Simulation summary

Within WC, Ba2ZrSnO6 (P4/mmm) is found to have an average electron effective mass of 0.38 mₑ.

Within LDA, an isolated sheet of Sb₂Se₂Te (-0.8% biaxial strain in its plane) is found to have an average electron effective mass of 0.11 mₑ.

Ga₃PAs₂ (#8) (+2.4% uniaxial strain along [001]) was studied in GLLB-SC, where its average electron effective mass equals 0.06 mₑ.

Within PBEsol, MnRbSb (#129) (remark: doubtful) is found to have an average electron effective mass of 1.50 mₑ.

Within r²SCAN, SnGeSi₂O₈ (#143) (+2.4% biaxial strain in the (0001) plane, other dimensions held) is found to have an average electron effective mass of 0.65 mₑ.

Within PBEsol, an isolated sheet of CdI₂ is found to have an average electron effective mass of 0.45 mₑ.

B₄PAsSb₂ (#6) was studied in PBE, where its average electron effective mass equals 0.31 mₑ.

Within PBE, MgZn5Te6 (R3) is found to have an average electron effective mass of 0.10 mₑ.